When rhombohedral NaAgLu2Te4 [R3m, No. 160] is calculated with DFT-HSE06, the magnetization M is 0.0 μ_B/atom.
When rhombohedral Li3BO3 (lithium orthoborate) [R3c, No. 161] is calculated with DFT-r2SCAN, the magnetization M is 0.0 μ_B/atom.
We ran r2SCAN+U on tetragonal AlV2O4 [I41/amd, No. 141] and found that its magnetization M is 0.0 μ_B/atom.
We ran DFT-PBE on monoclinic Mg2(H2PO2)3(OH) [C2, No. 5] and found that its magnetization M is 0.0 μ_B/atom.
We ran DFT-r2SCAN on AcPaO4 [C2/m] and found that its magnetization M is 0.0 μ_B/atom.
We ran DFT-r2SCAN on rhombohedral Sr3W2O9 [R-3m, No. 166] and found that its magnetization M is 0.0 μ_B/atom.
When Fe2In2Cr7S16 [R3m] is calculated with DFT-r2SCAN, the magnetization M is 0.7 μ_B/atom.
When tetragonal SrRuSbF [P4/nmm, No. 129] is calculated with DFT-r2SCAN, the magnetization M is 0.0 μ_B/atom.